First-principles data

When the reaction SnH4(g) + H* → SnH3* + H2(g) (exchange with a surface group; the molecule's Sn atom gives one of its own H atoms to the leaving group, and takes the surface's) at a surface Si atom at a step's edge on H-covered Si(001)-2×1 with unrebonded SB steps (4.73 nm² cell) is calculated with transition-state theory on r²SCAN+rVV10 (remark: not checked against measurements), the log10 of the reaction rate per free site in s⁻¹ from the gas at 1 Torr and 400 °C is -9.1, the log10 of the reaction rate per free site in s⁻¹ from the gas at 1 Torr and 600 °C is -5.9, the log10 of the reaction rate per free site in s⁻¹ from the gas at 1 Torr and 800 °C is -3.8, the log10 of the reaction rate per free site in s⁻¹ from the gas at 1 Torr and 1000 °C is -2.4 and the log₁₀ of the first-order rate constant for reaction from the adsorbed state, in s⁻¹, at 400 °C is -1.1. We ran transition-state theory on HSE06-D3(BJ)//r²SCAN+rVV10 with a CCSD(T) cluster correction on the reaction O-BCl2* + H2O2 → O-BCl(OOH)* + HCl (co-reactant's ligand exchange; following O-H* + BCl3 → O-BCl2* + HCl; the grafted B is bonded to one O of the surface) on (101) surface of α-cristobalite SiO₂ with 4.9 Q³ silanols per nm² (periodic cell with a 1.63 nm² cross section) (remark: r2SCAN+rVV10 missed its lab check on barriers) and found that its log10 of the reaction rate per free site (s⁻¹) from the gas phase at 1 Torr and 100 °C is 3.6, its log10 of the reaction rate per free site (s⁻¹) from the gas phase at 1 Torr and 200 °C is 2.7, its log10 of the reaction rate per free site (s⁻¹) from the gas phase at 1 Torr and 300 °C is 2.1, its log10 of the reaction rate per free site (s⁻¹) from the gas phase at 1 Torr and 400 °C is 1.8, its log10 of the first-order rate constant in s⁻¹ for barrier crossing from the adsorbed state at 100 °C is 6.8 and its log10 of the first-order rate constant in s⁻¹ for barrier crossing from the adsorbed state at 200 °C is 8.0. We ran transition-state theory on RPBE//r²SCAN+rVV10 on the reaction PH3(g) → PH2* + H* (dissociative adsorption) at neighbouring atoms of two dimers in one row (bare Ge and bare Ge) on clean Si(001) 2×1 (2.36 nm² slab cell) (remark: r2SCAN+rVV10 missed its lab check on barriers; a state with two lone dangling bonds may have a lower, spin-polarized form) and found that its log10 of the reaction rate per free site in s⁻¹ from the gas at 1 Torr and 400 °C is 0.5, its log10 of the reaction rate per free site in s⁻¹ from the gas at 1 Torr and 600 °C is 0.9, its log10 of the reaction rate per free site in s⁻¹ from the gas at 1 Torr and 800 °C is 1.3 and its log10 of the reaction rate per free site in s⁻¹ from the gas at 1 Torr and 1000 °C is 1.5. We ran transition-state theory on HSE06-D3(BJ)//r²SCAN+rVV10 on the etch step (*N)3Si(OH) + H2O(g) → (*N)2Si(OH)2 + *NH (H2O breaking the Si-N back bond) on a-Si₃N₄ surface model with 4.3 NH₂ sites and 4.3 NH sites per nm² (central Si with r(Si–O) = 1.65 Å and r(Si–N) = 1.74, 1.75, 1.77 Å before reaction, scissile bond 1.77 Å, A_cell = 1.16 nm²) (remark: r2SCAN+rVV10 missed its lab check on barriers; a lower path may exist; its edge-sharing tetrahedra may be unusually reactive; one patch of a glass that a learned potential made; one site of one small amorphous model; the surface is metastable, as it has a lower form) and found that its log10 of the reaction rate per free site in s⁻¹ from the gas phase at 1 Torr and 25 °C is -27.6, its log10 of the reaction rate per free site in s⁻¹ from the gas phase at 1 Torr and 250 °C is -15.2, its log10 of the reaction rate per free site in s⁻¹ from the gas phase at 1 Torr and 600 °C is -8.5, its base-10 logarithm of the first-order rate constant in s⁻¹ for reaction of the adsorbed reactant at 25 °C is -26.3, its base-10 logarithm of the first-order rate constant in s⁻¹ for reaction of the adsorbed reactant at 250 °C is -9.9 and its base-10 logarithm of the first-order rate constant in s⁻¹ for reaction of the adsorbed reactant at 600 °C is -1.2. We ran transition-state theory on HSE06-D3(BJ)//r²SCAN+rVV10 on the reaction NH2(g) + H* → NH3(g) (abstraction by a radical) at a surface C atom on H-terminated 4H-SiC(0001̄) (periodic cell with a 0.98 nm² cross section) (remark: r2SCAN+rVV10 missed its lab check on barriers) and found that its log10 of the reaction rate per free site (s⁻¹) from the gas phase at 1 Torr and 1100 °C is 4.5, its log10 of the reaction rate per free site (s⁻¹) from the gas phase at 1 Torr and 1350 °C is 4.6 and its log10 of the reaction rate per free site (s⁻¹) from the gas phase at 1 Torr and 1600 °C is 4.7. When the etch step (*Ge)2(*GeH)Ge(SH) + HBr(g) → (*Ge)2GeBr(SH) + *GeH2 (HBr breaking the Ge-Ge dimer bond) on (2×1)-reconstructed Ge(100) with SH/H-capped dimers (one of each per dimer), every SH on the same side of the row (site atom Ge initially bonded to S (2.26 Å) and three Ge (2.45, 2.46, 2.50 Å), 1.28 nm² supercell) is calculated with transition-state theory on rev-vdW-DF2//r²SCAN+rVV10 (remark: r2SCAN+rVV10 missed its lab check on barriers; a lower path may exist), the log10 of the reaction rate per free site (s⁻¹) from the gas at 1 Torr and 25 °C is -10.3, the log10 of the reaction rate per free site (s⁻¹) from the gas at 1 Torr and 250 °C is -4.7, the log10 of the reaction rate per free site (s⁻¹) from the gas at 1 Torr and 600 °C is -1.5, the log10 of the first-order rate constant in s⁻¹ for reaction of the adsorbed reactant at 25 °C is -5.5, the log10 of the first-order rate constant in s⁻¹ for reaction of the adsorbed reactant at 250 °C is 2.4 and the log10 of the first-order rate constant in s⁻¹ for reaction of the adsorbed reactant at 600 °C is 6.7. We ran transition-state theory on RPBE//r²SCAN+rVV10 on the reaction GeH4(g) → GeH3* + H* (dissociative adsorption; GeH3 goes to the Al atom and H to the As atom) at two bonded surface atoms (bare Al and bare As) on clean AlAs(110) slab (periodic cell with a 1.36 nm² cross section) (remark: r2SCAN+rVV10 missed its lab check on barriers) and found that its log10 of the reaction rate per free site (s⁻¹) from the gas phase at 1 Torr and 400 °C is -4.8, its log10 of the reaction rate per free site (s⁻¹) from the gas phase at 1 Torr and 550 °C is -3.2 and its log10 of the reaction rate per free site (s⁻¹) from the gas phase at 1 Torr and 700 °C is -2.1. When the ligand transfer F* + CH3COCl → Cl* + CH3COF, which hands Cl to a top Li atom (originally bonded to 5 F) on (100)-oriented LiF surface (lateral cell area of 1.18 nm²) is calculated with transition-state theory on ωB97M-V//r²SCAN+rVV10 (remark: r2SCAN+rVV10 missed its lab check on barriers; a lower path may exist; the saddle may be that of another motion), the log10 of the reaction rate per free site (s⁻¹) from the gas at 1 Torr and 150 °C is -10.7, the log10 of the reaction rate per free site (s⁻¹) from the gas at 1 Torr and 250 °C is -8.5, the log10 of the reaction rate per free site (s⁻¹) from the gas at 1 Torr and 350 °C is -6.9, the log10 of the first-order rate constant in s⁻¹ for reaction of the adsorbed reactant at 150 °C is -3.3, the log10 of the first-order rate constant in s⁻¹ for reaction of the adsorbed reactant at 250 °C is -0.4 and the log10 of the first-order rate constant in s⁻¹ for reaction of the adsorbed reactant at 350 °C is 1.6. We ran transition-state theory on r²SCAN+rVV10 on the reaction H(g) + NH2* → NH* + H2(g) (abstraction by a radical) at a surface C atom on otherwise H-covered diamond(111) (a neighbouring C bears H, 0.88 nm² cell) (remark: this method missed its lab check on barriers) and found that its log10 of the reaction rate per free site in s⁻¹ from the gas at 1 Torr and 700 °C is 4.5, its log10 of the reaction rate per free site in s⁻¹ from the gas at 1 Torr and 900 °C is 4.6 and its log10 of the reaction rate per free site in s⁻¹ from the gas at 1 Torr and 1100 °C is 4.7. When the ligand transfer F* + SiCl4 → Cl* + SiFCl3, which hands Cl to a top Al atom (originally bonded to 5 F) on (112̄0) face of alpha-AlF₃ (lateral cell area of 1.39 nm²) is calculated with transition-state theory on r²SCAN+rVV10 (remark: this method missed its lab check on barriers; the products lie above the transition state), the log10 of the reaction rate per free site (s⁻¹) from the gas at 1 Torr and 250 °C is 3.8, the log10 of the reaction rate per free site (s⁻¹) from the gas at 1 Torr and 350 °C is 3.2, the log10 of the first-order rate constant in s⁻¹ for reaction of the adsorbed reactant at 150 °C is 8.3, the log10 of the first-order rate constant in s⁻¹ for reaction of the adsorbed reactant at 250 °C is 9.0 and the log10 of the first-order rate constant in s⁻¹ for reaction of the adsorbed reactant at 350 °C is 9.4. When the ligand transfer F* + SiH4 → H* + SiH3F, which hands H to a top Zn atom (originally bonded to 4 F and 1 O) on fluorinated wz-ZnO(101̄0), 11.9 F nm⁻² (lateral cell area of 1.34 nm²) is calculated with transition-state theory on r²SCAN+rVV10 (remark: this method missed its lab check on barriers; the surface is metastable, as it has a lower form), the log10 of the reaction rate per free site (s⁻¹) from the gas at 1 Torr and 150 °C is -1.7, the log10 of the reaction rate per free site (s⁻¹) from the gas at 1 Torr and 250 °C is -0.9, the log10 of the reaction rate per free site (s⁻¹) from the gas at 1 Torr and 350 °C is -0.3, the log10 of the first-order rate constant in s⁻¹ for reaction of the adsorbed reactant at 150 °C is 4.1, the log10 of the first-order rate constant in s⁻¹ for reaction of the adsorbed reactant at 250 °C is 5.6 and the log10 of the first-order rate constant in s⁻¹ for reaction of the adsorbed reactant at 350 °C is 6.5. When the etch step CH3F(g) → CH3 (on 1 O) + F (on 2 Zr) (CH3F breaking its C-F bond) on bare monoclinic ZrO2(001) (1.07 nm² cell) is calculated with transition-state theory on RPBE//r²SCAN+rVV10 (remark: not checked against measurements; the surface is metastable, as it has a lower form), the log10 of the reaction rate per free site in s⁻¹ from the gas phase at 1 Torr and 250 °C is -10.6 and the log10 of the reaction rate per free site in s⁻¹ from the gas phase at 1 Torr and 600 °C is -5.3.